cubic ZnPd12Y4 in #229
functional: r²SCAN
interband ε2 (3 eV): 16
interband ε2 (5 eV): 7.3

tetragonal Ni4TmP2 in #136
functional: r²SCAN
volume: 12.5 Å³ per atom